Crystal  Space group  Case  Functional  Mean outward displacement of first-shell atoms from the defect site [Å]  Maximum displacement of a host atom from its unrelaxed position [Å]
Al₂InScN₄  No. 82  neutral nitrogen vacancy defect (v_N), 32-atom cell  PBEsol  -0.033  0.195
GaIn₂Sb₃  No. 156  neutral indium antisite on the antimony site (In_Sb) (next to 4 In), 24-atom cell  r2SCAN  -0.006  0.060